Measurements on SnO (P4/nmm) find an ionisation energy of 4.65 eV (film, p-type, measured in air, photoelectron spectroscopy in air).
Task: estimate the optB86b-vdW result for a two-dimensional structure of romarchite (tin monoxide) (1L).
Answer: VBM depth below vacuum 5.6 eV

Q: What does PBE+D4 give for the (100) surface of theta-Al2O3 (C2/m) (11.5 Å film)?
A: The VBM depth below vacuum is 6.9 eV.

Q: What does DFT (PBEsol) give for the (100) surface of BaTeS2 (P-421m) (14.4 Å film)?
A: The VBM depth below vacuum is 5.2 eV.

Q: What does PW91 give for the (110) face of chalcopyrite zinc silicon phosphide (I-42d, no. 122) (5.7 Å thin film)?
A: The VBM depth below vacuum is 5.5 eV.

Task: estimate the DFT (r2SCAN) result for the (11-20) face of wurtzite Si0.5Ge0.5 (P63mc, no. 186) (H-passivated thin film, t = 7.8 Å).
Answer: VBM depth below vacuum 4.9 eV

Q: What does PBE0@PBE give for the (001) face of diamond-cubic germanium (H-passivated thin film, t = 8.5 Å)?
A: The VBM depth below vacuum is 5.4 eV.

Q: What does DFT (PBE) give for the (10-11) face of Li6TeO6 (lithium orthotellurate) (R-3, no. 148) (5.0 Å thin film)?
A: The VBM depth below vacuum is 4.7 eV.

Q: What does RPBE+D3 give for the (110) face of 3C-silicon carbide (H-passivated thin film, t = 7.8 Å)?
A: The VBM depth below vacuum is 5.0 eV.

Task: estimate the PBE0@PBE result for a two-dimensional structure of SnGe2Si3P6.
Answer: VBM depth below vacuum 6.4 eV

Measurements on GaS (P63/mmc) find an ionisation energy of 6.5 eV.
Q: What does MS2 give for a two-dimensional structure of GaS (gallium(II) sulfide) (P63mc, no. 186) (2L)?
A: The VBM depth below vacuum is 6.1 eV.

Q: What does DFT (LDA) give for the (11-20) face of wurtzite aluminum phosphide (5.8 Å thin film)?
A: The VBM depth below vacuum is 5.9 eV.

Task: estimate the revPBE+D3(BJ) result for a two-dimensional structure of Sb2Te3 (antimony telluride) (Pnma, no. 62) (2L).
Answer: VBM depth below vacuum 4.4 eV

Q: What does HSE06@PBE give for the (010) surface of Li2ZnGeO4 (C2/m) (5.8 Å film)?
A: The VBM depth below vacuum is 7.7 eV.

Task: estimate the DFT (LDA) result for the (11-20) face of ZnSiN2 (zinc silicon nitride) (P3m1, no. 156) (9.2 Å thin film).
Answer: VBM depth below vacuum 5.5 eV

Task: estimate the HSEsol result for the (110) face of chalcopyrite magnesium silicon arsenide (8.4 Å thin film).
Answer: VBM depth below vacuum 5.7 eV

Q: What does HSEsol give for the (11-20) surface of CuYOS (R3m) (11.4 Å film)?
A: The VBM depth below vacuum is 4.7 eV.